CsAcTeSe in R3m (uniaxial strain ∥ [11-20]: -0.5%) was studied in r²SCAN, where its static dielectric constant equals 10.9. the calcium tin sulfide Ca6SnS8 in Fm-3m was studied in r²SCAN, where its static dielectric constant equals 10.4. Within r²SCAN, the aluminum tungsten nitride AlWN3 in P21/m is found to have a static dielectric constant of 13.4. Within GGA-PBEsol, SrPbSn2O6 in R3 is found to have a static dielectric constant of 15.0. Within r²SCAN, Sn2Cd2SeTe3 in Pm (remark: doubtful) is found to have a static dielectric constant of 20.4. Ba2HfZrN4 in I-4 was studied in GGA-PBEsol, where its static dielectric constant equals 16.7. Li2Al2Se3Te in C2 was studied in GGA-PBEsol, where its static dielectric constant equals 7.9. Within r²SCAN, the potassium yttrium sulfide KYS2 in R-3m (biaxially strained by +2% in the (11-20) plane) is found to have a static dielectric constant of 11.5. Within GGA-PBEsol, the beryllium zinc sulfide BeZn3S4 in P-43m (uniaxial strain ∥ [001]: +1.6%) is found to have a static dielectric constant of 8.7. Within GGA-PBEsol, InGaSTe in Pm (+1% biaxial strain in the (001) plane) (remark: doubtful) is found to have a static dielectric constant of 20.7. RbBaSrO6Br in R3m (same cell size and shape as RbBaSrO6I) was studied in GGA-PBEsol (remark: doubtful), where its static dielectric constant equals 14.4. Within GGA-PBEsol, Rb2HfCl4Br2 in I4/m is found to have a static dielectric constant of 7.2. the sodium nitride NaN3 in I4/mcm was studied in r2SCAN+D3(BJ)-ATM, where its static dielectric constant equals 6.8. Experiment gives NaN3 (R-3m) a static permittivity of 6.4. Sr4PBiO in I4mm was studied in GGA-PBEsol (remark: doubtful), where its static dielectric constant equals 25.6. AgInCl4 in I-4 (at 6 GPa) was studied in GGA-PBEsol, where its static dielectric constant equals 7.0. Within r2SCAN+D3(BJ)-ATM, Mg4SnGeO8 in P3m1 is found to have a static dielectric constant of 10.1. SiO2 in I-4 was studied in GGA-PBEsol, where its static dielectric constant equals 3.7. In experiments on SiO2 (amorphous, fused silica), the static permittivity is 3.75 (293 K). rhombohedral BaTiO3 in R3m was studied in r2SCAN+D3(BJ)-ATM, where its static dielectric constant equals 43.5. When it is measured, the static permittivity is 500 (trigonal, 173 to 203 K, approximate, below 1e8 Hz). Within GGA-PBEsol, the barium nitride BaN6 in Fddd is found to have a static dielectric constant of 6.7. When BaN6 (P21/m) is measured, the static permittivity is 7.7. HfGeO4 in C2/m was studied in GGA-PBEsol, where its static dielectric constant equals 14.8. Sr2ScSbO6 in C2/m was studied in GGA-PBEsol, where its static dielectric constant equals 21.1. When Sr2ScSbO6 (tetragonal) is measured, the static permittivity is 12.5 (at 1 MHz). the lithium indium oxide LiInO2 in P3m1 was studied in GGA-PBEsol, where its static dielectric constant equals 11.3. Within r²SCAN, ordered In0.2Ga0.8P in R3m (uniaxial strain ∥ [0001]: -1%) is found to have a static dielectric constant of 11.7. Within r²SCAN, MgB2GeN4 in I-42m is found to have a static dielectric constant of 11.4.